r²SCAN run on Co₂ZnAl₃ in P4/mmm, tetragonal finished: enthalpy of formation = -0.35 eV per atom
r²SCAN run on Y4As3Sb in Cmmm, S substituting for As (site 1 of 2), 1 in 12 finished: length of lattice vector a = 8.360 Å, b lattice parameter = 11.82 Å, lattice parameter c = 4.172 Å, mean dopant–neighbour distance over the 6 closest atoms = 2.899 Å, ΔV/V (per-atom volumes) = -0.848 %
HSE06 run on CaMnCl₄, Cr-on-Mn substitution in a sheet, site fraction 1/6 finished: ionization energy = 7.11 eV
SOGGA run on MnS₆F₂ in C2/m, monoclinic, nanosheet, 2 ML (remark: not the ground state) finished: ionization energy = 4.95 eV
PBEsol run on BaPtBi in P63/mmc, (11-20) surface, 7.0 Å film finished: density of states N(E) averaged over approximately E_F ± 0.4 eV = 0.992 states/eV per atom
PBEsol run on HfTa₅Mn₆ in Cmmm, orthorhombic finished: enthalpy of formation = -0.27 eV per atom
r²SCAN run on EuNiSi2 in Cmcm, (001) surface, 4.0 Å film (remark: not the ground state) finished: E_vac − E_F = 3.52 eV
HSE06 run on BaGa₃Si in I4mm, tetragonal, neutral missing Si atom, supercell of 45 atoms finished: density of states N(E) averaged over approximately E_F ± 0.4 eV = 0.252 states/eV per atom
r²SCAN run on Ba₂SbSnP in P2₁/m, monoclinic finished: enthalpy of formation = -0.99 eV per atom
HSE06 run on Ti₅Ga₃ in I4/mcm, tetragonal, (101)-oriented surface, d_slab = 8.9 Å finished: E_vac − E_F = 3.94 eV
r²SCAN run on famatinite Cu₃SbS₄, Ti-on-Sb substitution, site fraction 1/4 finished: density of states N(E) averaged over approximately E_F ± 0.4 eV = 0.395 states/eV per atom
r2SCAN+SOC run on CaYPt2 in Amm2, (010) surface, 9.6 Å film (remark: doubtful: it includes the strain energy of another functional's geometry) finished: surface energy γ = 1.30 J/m²
r²SCAN run on Ba₂Fe₂OSe₂F₂ in I4/mmm, tetragonal, (100)-oriented surface, d_slab = 4.1 Å finished: CBM depth below vacuum = 3.93 eV
HSE06 run on InSiTe3 in P-31m, Nb substituting for In, 1 in 6 finished: theoretical largest energy gap near the Fermi level = 0.505 eV, theoretical electronic gap between occupied and empty levels = 0.000 eV
r²SCAN run on ordered YCdAl₀.₇₅Ga₀.₂₅ in Imm2, orthorhombic finished: mean nearest-neighbour (NN) distance of gallium for a coordination number of 3 = 2.695 Å
HISS+SOC run on Ba₄SnP in P4/mmm, tetragonal, (101)-oriented surface, d_slab = 18.2 Å finished: E_vac − E_F = 1.70 eV
HSE06 run on MgYbGa4 in P-6m2, Ca substituting for Yb, 1 in 6 (remark: doubtful: it includes the strain energy of another functional's geometry) finished: substitutional energy = 0.13 eV
BEEF-vdW run on Sc₂PdPt₈Bi in I4/mmm, tetragonal, middle dopant pair finished: density of states N(E) averaged over approximately E_F ± 0.4 eV = 0.529 states/eV per atom
HSE06 run on RhPt5 in Cmmm, (100) surface, 3.9 Å film (remark: doubtful) finished: density of states N(E) averaged over approximately E_F ± 0.2 eV = 0.767 states/eV per atom
r²SCAN run on LaPtRhGe₂ in P4/nmm, tetragonal, (100)-oriented surface, d_slab = 8.5 Å finished: surface energy γ = 1.32 J/m²
r2SCAN+D3(BJ) run on FrRuF₆ in R3̄m, rhombohedral, (112̄0)-oriented surface, d_slab = 8.1 Å finished: theoretical bandgap energy = 2.16 eV
PBEsol run on rock-salt ZrN in Fm3̄m, cubic, C-on-N substitution, site fraction 1/16 finished: substitutional energy = 1.72 eV
r²SCAN run on Ag5Cu4 in Fmmm finished: length of lattice vector a = 4.048 Å, b lattice parameter = 4.064 Å, lattice parameter c = 32.17 Å, calculated density = 9.960 g/cc, mean distance to the closest neighbouring atom = 2.645 Å, minimum nearest-neighbour distance = 2.456 Å
HSE06 run on Sc₂CrC₂ in C2/m, monoclinic, Ti-on-Sc substitution (4-fold site), site fraction 1/12 finished: substitutional energy = -0.11 eV
r²SCAN run on ordered In₀.₂₅Al₀.₇₅As₀.₇₅Sb₀.₂₅ in Amm2, orthorhombic, neutral In-on-Sb antisite defect, pure-element reservoirs, 32-atom supercell finished: formation energy = 2.47 eV
LDA run on Y₂InSn₂ in P4/mbm, tetragonal, (100)-oriented surface, d_slab = 11.6 Å finished: E_vac − E_F = 3.59 eV
mTASK run on Mg₃BN₃ in P4/mmm, tetragonal, (110)-oriented surface, d_slab = 8.7 Å finished: ionization energy = 3.27 eV
PBEsol run on Sc₂CoGa in P4/mmm, tetragonal, neutral missing Sc atom, supercell of 32 atoms finished: density of states N(E) averaged over approximately E_F ± 0.4 eV = 0.606 states/eV per atom, spin polarization P close to the Fermi level = 4.15 %, net spin magnetisation per cell = 3.069 Bohr magnetons, highest spin magnetic moment among all atomic sites = 0.543 Bohr magnetons
PET-OMAD-S (machine-learned potential) run on Sr3AuIn3Ge2 in P-62m finished: bulk modulus B_0 = 48 GPa
MS-PBEl run on HfCoSn in P-62c finished: density of states N(E) averaged over approximately E_F ± 0.4 eV = 0.419 states/eV per atom
LDA run on Ru4Pt2CoNiAl8 in I4/mmm (remark: doubtful: it includes the strain energy of another functional's geometry) finished: enthalpy of formation = -0.78 eV per atom
LDA run on ordered Y₄Ge₂.₅Sn₀.₅ in I4̄, tetragonal, Sb-on-Ge substitution (site 1 of 2), site fraction 1/10 (remark: doubtful: it includes the strain energy of another functional's geometry) finished: substitutional energy = -0.42 eV